DFT results

orthorhombic TiCo2Ga3 (Cmcm) | DFT (PBEsol) | highest phonon frequency at q = 0 for the cell used in the calculation: 334.4 1/cm
monoclinic Sr2Bi2O5 (P2_1/m), Ge on the Bi site (site 2 of 2), 1 of 8 replaced | hybrid DFT (HSE06) | lattice parameter a: 7.466 angstrom | unit-cell parameter b: 6.150 angstrom | unit cell dimension c: 7.637 angstrom | ⟨dNN⟩ (dopant site, 3-fold coordination): 1.772 angstrom | atomic volume change ΔΩ/Ω0: -1.317 %
cubic LaPd3S4 (Pm-3n), neutral La vacancy, 32-atom simulation cell, with respect to the elemental phases | hybrid DFT (HSE06) (remark: doubtful: it includes the strain energy of another functional's geometry) | formation energy E_f: 6.74 eV
orthorhombic ZrAuGaSn (Pmmm) | hybrid DFT (HSE06) | near-Fermi-level density of states (DOS, window half-width ≈ 0.4 eV): 0.364 states/eV per atom
ZrTa3Ga2 (Fmm2) | DFT (PBEsol) | Debye characteristic temperature from elastic data: 385.7 K
tetragonal Mg4Zn3O7 (I4/mmm), Ag on the Zn site (site 2 of 2), dopant: Ag, 6.67% | DFT (LDA) (remark: doubtful: the moment doesn't fit the electron count, so bands are partly filled on this k-mesh) | net μ_spin per cell: 0.778 μB | highest spin moment of any atom: 0.284 μB
Ni4Cu (I4/m), (110) surface, 3.9 Å film | PBEsol+DMFT | largest long-lived d-shell local moment in the paramagnetic state: 0.713 μB | highest instantaneous on-site magnetic moment of the d electrons: 1.024 μB | quasiparticle mass enhancement factor m*/mb: 3.921
orthorhombic NaCuZrTe3 (Pnma), (100) facet, film thickness 14.7 Å | hybrid DFT (HSE06) | valence band maximum below the vacuum level: 3.95 eV
tetragonal CoNi2Cu2Al5 (P4mm), (110) facet, film thickness 8.2 Å | DFT (r2SCAN) | specific surface energy: 1.55 J/m²
trigonal Zr2Sn2PtS10 (P3m1) | r2SCAN+D3(BJ) | lattice parameter a: 3.637 angstrom | unit cell dimension c: 28.68 angstrom
TaNb3Au8 (Immm) | DFT (PBEsol) | bulk modulus K: 210 GPa
δ-Pd2Al3, Ag on the Pd site, dopant: Ag, 8.33% | hybrid DFT (HSE06) | near-Fermi-level density of states (DOS, window half-width ≈ 0.4 eV): 0.197 states/eV per atom
orthorhombic Ag7Al3 (Pmm2) | hybrid DFT (HSE06) (remark: doubtful) | near-Fermi-level density of states (DOS, window half-width ≈ 0.2 eV): 0.237 states/eV per atom
monoclinic ferric arsenate, Ni on the Fe site, 1 of 8 replaced | hybrid DFT (HSE06) (remark: not the ground state; doubtful) | calculated largest gap near EF: 1.901 eV
YB (Cmcm), neutral H interstitial, 36-atom cell, B-rich | DFT (r2SCAN) | formation energy E_f: -0.85 eV
monoclinic InAlTe3 (Cc) | r2SCAN+D3(BJ)-ATM (remark: doubtful) | orientationally averaged effective hole mass (harmonic average): 0.431 m_e
tetragonal CsCuF3 (I4/mcm) | PET-MAD-S 1.6 (machine-learned potential) | arithmetic mean of the Voigt and Reuss shear moduli: 20.84 GPa | Young's modulus (Voigt–Reuss–Hill average): 53.18 GPa | stiffness matrix element C11: 58.43 GPa | stiffness matrix element C12: 10.85 GPa | stiffness matrix element C13: 31.64 GPa | stiffness matrix element C33: 135.4 GPa
tetragonal Y2Ge3N4O3 (P-42_1m) | HSEsol | electron effective mass: 0.49 m_e
hexagonal-diamond germanium | TASK | orientationally averaged effective hole mass (harmonic average): 0.072 m_e; vs measured: Ge (Fd-3m): hole mass = 0.3 m_e (298 K)
NaTaN2 (I-42d) | HISS | electron effective mass: 0.73 m_e
rhombohedral CsRb2Au3Sb2 (R-3m) | DFT (r2SCAN) (remark: doubtful) | electron effective mass: 0.34 m_e
Mg2Sc2Zr, (001) thin film, ≈11-Å-thick layer with the outermost Mg substituted by Li, indices in the ordered crystal's lattice basis | vdW-DF-cx | work function: 2.35 eV
Sc2RhPd (P4/mmm), (110) surface, 9.0 Å film | vdW-DF-cx | near-Fermi-level density of states (DOS, window half-width ≈ 0.2 eV): 0.685 states/eV per atom
orthorhombic BaSr2FeO5 (Immm) | DFT (PBEsol) (remark: doubtful) | arithmetic mean of the Voigt and Reuss shear moduli: 57.56 GPa | Young's modulus (Voigt–Reuss–Hill average): 147.5 GPa | Voigt-Reuss-Hill Poisson ratio ν_VRH: 0.281 | polycrystalline longitudinal sound velocity: 5.682 km/s | transverse wave speed cT in a polycrystalline solid: 3.134 km/s | Debye characteristic temperature from elastic data: 430.2 K